Computed values

an adatom of Ag on free-standing monolayer InSe
functional: rev-vdW-DF2
remark: a carrier spreads over the cell; not checked against measurements
defect formation energy in the neutral charge state, with the Ag chemical potential set by fcc Ag: 1.74 eV

4H-CSi (P63mc), phosphorus–magnesium defect pair (P_Si–Mg_Si), 4H polytype, charge +1, spin 1, on the quasi-cubic site of Si and the quasi-cubic site of Si, about C1 symmetry, nucleus: P with 4 C at 1.75 to 1.83 Å, part of the defect, 3.79 Å from the atom with the most spin
functional: HSE06
remark: the isotropic part lacks core polarization
eigenvalue of A(³¹P) closest to zero: -2.93 MHz
intermediate-magnitude principal value of the ³¹P hyperfine tensor: -4.09 MHz
³¹P HFC A_zz (principal value of largest magnitude): -4.24 MHz

bare Ti(0001), Si atom (in C6H12NSi2; bonded to N and 3 C; one of 2 alike) of reacted SiMe3(NHSiMe3) (split into C6H12NSi2 (on Ti) and 7 × H (on Ti)), coverage 0.84 per nm²
functional: r²SCAN ΔSCF on r²SCAN+rVV10 geometries
remark: its lab check passed, but had no case like this; other products may be lower
BE(Si 2p3/2) relative to the Fermi edge with single-line experimental calibration: 100.63 eV

diffusion of the pair of substitutional Ag and a vacancy on Al sites along the Σ5 (310)[001] symmetric tilt grain boundary in CsCl-type IrAl
functional: PBEsol
remark: not checked against measurements
diffusion barrier along [001]: 1.14 eV

the second transition state in the aqueous cleavage of the Si-Ge bond of SiH(OH)2-GeH3 (a cluster model of SiGe) by HF with H3O⁺, 3 further explicit waters, etchant at 1 mol/L, its parts already together, associative path; at this point: Si-Ge breaks
functional: ωB97M-V/SMD//B3LYP-D4
Si(central)–Ge(leaving) Wiberg index: 0.23
intrinsic atomic orbital partial charge on the central silicon atom: 1.67 e
IAO charge on the leaving Ge: -0.35 e

shorted capacitor of tetragonal (P4mm) BaTiO3 (001) on SrO-ended SrRuO3(001) and under SrO-ended SrMoO3(001), 17 cation planes thick, ending in TiO2, cubic perovskite SrRuO3 and cubic perovskite SrMoO3 strained to fit the film, abrupt single-domain model, polarized away from the top interface
functional: RPBE on r²SCAN+rVV10 geometries
remark: the same calculation in HSE06 missed its lab check; sensitive to the k-mesh; sensitive to spin; a band edge is near the Fermi level in r2SCAN+rVV10, so carriers may spill into the film
Φ_n (P pointing away from the interface): 0.30 eV
electron barrier height for polarization directed toward the interface: 0.03 eV
hole Schottky barrier height with polarization pointing away from the interface: 1.61 eV
hole barrier Φ_h at the interface with positive bound polarization charge: 1.87 eV

rutile O2Ti (P42/mnm), vanadium-on-titanium substitution, total magnetic moment 1 μB for q = 0 and 2 μB for q = -1
functional: HISS
remark: depends on the cell's size
mass-weighted displacement ΔQ between charge states 0 and -1: 2.57 amu^½ Å
maximum atomic displacement between charge states 0 and -1: 0.19 Å

Ti(CH3)Cl3* + H* → TiCl3* + CH4* reaction on the (131) facet of C54-phase TiSi2 (Si/Ti-terminated, a < b < c)
functional: optB88-vdW//rev-vdW-DF2
remark: the same calculation in rev-vdW-DF2 missed its lab check
energy barrier measured from the isolated adsorbed reactants: 0.79 eV

amorphous Ta2O5 bearing 4.7 OH groups per square nanometer, surface O atom (bonded to Ta, and to Zr of the adsorbate; 0.4 Å below the adsorbate-free surface's top heavy atom) beside the adsorbed product of the step O-H* + ZrCp(NMe2)3 → O-Zr(C5H5)(NMe2)2* + HNMe2, areal coverage of 0.79 per square nanometer
functional: r²SCAN on r²SCAN+rVV10 geometries
remark: one small patch, and a learned potential made the glass; the surface is metastable, as it has a lower form; the product may have lower forms
Bader charge on O in the ground state: -1.18 e
O Bader charge (core-hole state, incl. hole charge): -0.72 e

amorphous indium gallium zinc oxide with an atomic ratio of In:Ga:Zn = 3:1:1, In atom (bonded to 6 O at 2.12 to 2.32 Å), defect-free, melt-quenched sample 5
functional: HSE06 on r²SCAN geometries
remark: such values missed their lab check, which had only other elements; a learned potential made the glass
¹¹⁵In C_Q: 132 MHz

gas-phase formation of TiCl4 and HF from TiCl3F and HCl by protonolysis
functional: r²SCAN-D4//ωB97X-D3(BJ)
remark: the same calculation in ωB97M-V missed its lab check on transition metals' reaction enthalpies
298 K reaction enthalpy: 27.8 kJ/mol

layered hexagonal Al0.67Sc0.33N alloyed with Zn and Si (2.08% and 2.08% of the cation sublattice, respectively), flat layers imposed, cell and ions relaxed to zero stress, single Al30Sc16SiZnN48 SQS cell
functional: LDA
remark: not checked against measurements
a-axis lattice constant: 3.408 Å
c-axis length: 4.229 Å

amorphous In-Ga oxide (In:Ga = 1:2), Ga atom (bonded to 4 O at 1.82 to 1.88 Å), defect-free, quenched sample 4
functional: r2SCAN
remark: such values missed their lab check; a learned potential made the glass
C_Q (e²qQ/h) of ⁷¹Ga: 8.2 MHz
quadrupolar asymmetry parameter η_Q: 0.75

hydroxylated wurtzite ZnO(0001) surface with 5.6 OH per nm² in bridge sites, C atom (bonded to H, 2 C and Hf) of intact adsorbed HfCp(NMe2)3, areal coverage of 0.92 per square nanometer
functional: HSE06 ΔSCF on r²SCAN+rVV10 geometries
remark: its lab check passed, but had no case like this; the slab has an unscreened polarization field; partly dissociated, with a bond stretched by over 18%; the slab's own field lowers the top's lines by roughly 0.2 eV against the substrate's; a bond of the surface opens
C 1s BE (vs. E_vac of the adsorbate-free surface, one-point calibration to experiment): 286.26 eV

wurtzite AlN (P63mc), lithium–gallium defect pair (Li_Al–Ga_Al), charge 0, spin 1, about Cs symmetry, nucleus: N with 3 Al at 1.83 to 1.86 Å and 1 Li at 1.90 Å, 3.4 Å from the atom with the most spin, mean of 2 alike
functional: HSE06
¹⁴N A-tensor eigenvalue of smallest magnitude: 0.49 MHz
¹⁴N A-tensor eigenvalue of intermediate magnitude: 1.23 MHz
principal ¹⁴N hyperfine coupling constant of largest magnitude: 6.33 MHz
core-polarization contribution to the ¹⁴N isotropic hyperfine coupling constant: -2.07 MHz

nitrogen on the oxygen site with added hydrogen near the interface of a-HfO2 on a-InGa3Zn2O8, in the amorphous InGa3Zn2O8, 2.3 Å away from interface 1
functional: HSE06
remark: one site in one model; includes a wider rearrangement of the stack; its depth differs with its charge; the passivant doesn't stay bonded at the defect; not checked against measurements
DFT reaction energy of passivation against H2 molecules, E_F at mid-gap in amorphous InGa3Zn2O8 (negative values exothermic): -1.60 eV

Si3H8* dissociation into SiH3SiH2SiH2* and H* on Si-terminated NbSi2(10-12) with 5.2 preadsorbed I atoms per nm², in-plane cell area 1.53 nm²
functional: optB88-vdW//rev-vdW-DF2
remark: not checked against measurements; an adsorbed state may be short-lived; the layer rearranges into a higher form than its reference, and a lower one may exist
reaction energy for separately adsorbed reactants and products: -0.58 eV

α-cristobalite SiO2(101) surface with 4.9 single silanol groups per nm², band of the Si-O stretch of OH bonded to Si (mixed with the bend of OH bonded to Si; motion of the slab's own bonds; 6 modes per cell) at the reacting site before the step O-SiMe3* + Si2Cl6 → O-Si(SiCl3)Cl2* + SiMe3Cl (earlier: SiMe3(NMe2) binds at O-H and loses NMe2 as HNMe2; SiCl3 = trichlorosilyl), in-plane cell area of 1.6 nm²
functional: r²SCAN+rVV10
remark: such values missed their lab check in r2SCAN+rVV10
intensity-weighted average harmonic wavenumber: 917 1/cm
harmonic frequency of the deuterated isotopologue (D replacing H): 905 1/cm

ordered Hf0.5Zr0.5O2 (Pc), tantalum–carbon defect pair (Ta_Hf–C_O), polar orthorhombic phase, Hf and Zr in alternate (001) planes, charge 0, spin 1/2, on the O site with 2 Hf and 1 Zr at a mean 2.11 Å, about C1 symmetry, nucleus: Hf with 6 O at 2.05 to 2.25 Å and 1 C at 2.23 Å, 2.23 Å from the atom with the most spin
functional: r²SCAN on HSE06 geometries
remark: hardly checked against measurements for such a metal; this charge is never the stable one; the isotropic part lacks core polarization
Hf-177 isotropic HFCC: -15.9 MHz
axial part (A∥ − A_iso)/2 of the ¹⁷⁷Hf hyperfine tensor: 0.58 MHz

bare Ge(111), with adatoms and rest atoms (2×2), etch step PF3(g) → F (on 1 Ge) + PF2 (on 1 Ge) (PF3 breaking its P-F bond), 1.66 nm² cell
functional: transition-state theory on RPBE//r²SCAN+rVV10
remark: not checked against measurements; a lower path may exist
log10 reaction rate (s⁻¹ per free site, from gas, 1 Torr, 25 °C): -21.3
log10 reaction rate (s⁻¹ per free site, from gas, 1 Torr, 250 °C): -11.7
log10 reaction rate (s⁻¹ per free site, from gas, 1 Torr, 600 °C): -6.4

Ni(dmap)2 adsorbed on Al-terminated NiAl(100), dmap: 1-dimethylamino-2-propoxide
functional: optB88-vdW//rev-vdW-DF2
remark: the same calculation in rev-vdW-DF2 missed its lab check on binding energies; a bond is so stretched that an adsorbate may be little more than its pieces
harmonic Gibbs free energy of adsorption at 10 Pa and 200 °C: -4.51 eV
harmonic Gibbs free energy of adsorption at 10 Pa and 300 °C: -4.21 eV
harmonic Gibbs free energy of adsorption at 10 Pa and 400 °C: -3.91 eV

surface reaction SiHCl3* → SiHCl2* + Cl* on the (111) face of NiSi with mixed Ni–Si termination and 1.9 preadsorbed OCH(CH3)CH2N(CH3)2 per nm², 1.54 nm² cell, dmap: 1-dimethylamino-2-propoxide
functional: harmonic transition-state theory on optB88-vdW//rev-vdW-DF2
remark: the same calculation in rev-vdW-DF2 missed its lab check on clean surfaces' barriers; the layer has a lower arrangement that the search missed; the saddle is mainly another motion than the bond's breaking
log10 of the forward rate constant in s⁻¹ at 200 °C: 7.7
log10 of the forward rate constant in s⁻¹ at 300 °C: 8.3
log10 of the forward rate constant in s⁻¹ at 400 °C: 8.8
log10 of the reverse rate constant in s⁻¹ at 300 °C, per site at unit coverages: -5.7

the reaction Ni(CH3)Cl* → NiCl* + CH3* on Al-terminated Ni2Al3(10-11)
functional: optB88-vdW//rev-vdW-DF2
remark: this method puts whole depositions too far uphill
reaction energy for separately adsorbed reactants and products: -0.39 eV

bixbyite In2O3, gallium-on-indium substitution, most stable geometry for each charge state
functional: HSEsol
remark: not checked against measurements
charge-state transition level (+/0) referenced to the VBM: 0.15 eV
pressure coefficient of ε(+1/0) − E_V: -10 meV/GPa
d(E_C − E_T)/dp, +1/0 level: 45 meV/GPa

amorphous indium gallium zinc oxide with an atomic ratio of In:Ga:Zn = 10:1:1, O atom (bonded to 3 In and 1 Zn at 1.95 to 2.56 Å), defect-free, melt-quenched sample 7
functional: r2SCAN
remark: such values missed their lab check; a learned potential made the glass
¹⁷O quadrupole coupling constant (C_Q): 2.10 MHz
quadrupolar asymmetry parameter η_Q: 0.15

A-La2O3, nickel-on-lanthanum substitution, total magnetic moment 3 μB for q = 0 and 2 μB for q = -1
functional: HSE06
remark: such energies were too low in their lab check
classical (Franck-Condon) emission energy for radiative electron capture at charge 0: 2.23 eV
vertical absorption energy for exciting an electron from the defect at charge -1 to the conduction band: 4.88 eV

amorphous indium gallium zinc oxide with an atomic ratio of In:Ga:Zn = 2:3:1, O atom (bonded to 1 Ga and 2 Zn; 3.37 Å from the defect) at an O vacancy holding two H (charge 0; as two H on metals; the missing O was bonded to 2 In and 1 Ga; nearest metals Ga at 1.8 Å, In at 2.1 Å, In at 2.5 Å, Ga at 3.0 Å and Zn at 3.0 Å)
functional: HSE06 on r²SCAN geometries
remark: such values missed their lab check; a learned potential made the glass
¹⁷O quadrupole coupling constant (C_Q): 4.77 MHz

aqueous-phase H2PO4⁻ attack cleaving the B–O linkage of a B(OH)F-OSi(OH)3 cluster representing borosilicate glass, 3 additional explicit water molecules, 1 M etchant, associative pathway, not the lowest path found
functional: LC-ωPBE-D3(BJ)/SMD//B3LYP-D4
remark: this method missed its lab check; rough, as a constrained structure stands in for a saddle
largest free energy barrier at 25 °C measured from the reactants or any preceding minimum: 48.4 kJ/mol

monoclinic Ga2O3, magnesium–germanium defect pair (Mg_Ga–Ge_Ga), charge +1, spin 1/2, on the Ga site with 4 O at a mean 1.84 Å and the Ga site with 6 O at a mean 2.00 Å, about C1 symmetry, nucleus: Mg with 6 O at 1.99 to 2.11 Å, part of the defect, 2.1 Å from the atom with the most spin
functional: HSE06
remark: the isotropic part lacks core polarization
²⁵Mg isotropic hyperfine coupling constant: 1.47 MHz
anisotropic ²⁵Mg hyperfine coupling constant b (A∥ = a + 2b): -0.21 MHz

Sc-doped stepped Mo(321) (one dopant atom on the Mo site 0.7 Å below the surface)
functional: r²SCAN+rVV10 on rescaled rev-vdW-DF2 geometries
remark: the same calculation in rev-vdW-DF2 missed its lab check on pure metals
substitutional energy of Sc at the Mo site (μ_Sc and μ_Mo from the pure solids): -1.13 eV
segregation energy E_seg with respect to the same type of site at a depth of 4.0 Å (negative if this site is favoured): -1.06 eV

wurtzite Al0.75Sc0.25N with zirconium substituted on 6.25% of cation sites and a compensating cation-vacancy concentration of 2.08% of cation sites, film orientation (0001), biaxial strain 0%, one Al32Sc12Zr3N48 SQS, switching path: uniform, via layered hexagonal
functional: r²SCAN+rVV10
remark: not checked against measurements
energy barrier for polarization reversal: 202.5 meV per formula unit
total energy change on polarization reversal with the dopant configuration frozen: 9.7 meV per formula unit
spontaneous polarisation along c, taken as half the switched charge: 101.6 μC/cm2

amorphous indium gallium zinc oxide with an atomic ratio of In:Ga:Zn = 2:1:3, O atom (neighbours Ga at 1.92 Å (which has 4 O), In at 2.24 Å (5 O), In at 2.24 Å (6 O), In at 2.27 Å (6 O); 1.68 Å from the defect) at an O vacancy with one H 3.7 Å away (charge +1; as H on metal; the missing O was bonded to 3 In and 2 Zn; the metals nearest to the vacant site are Zn at 2.2 Å, In at 2.2 Å, In at 2.3 Å, In at 2.5 Å and Zn at 2.5 Å)
functional: HSE06 on r²SCAN geometries
remark: such values missed their lab check; a learned potential made the glass
¹⁷O quadrupole coupling constant (C_Q): 2.69 MHz
quadrupolar asymmetry parameter η_Q: 0.87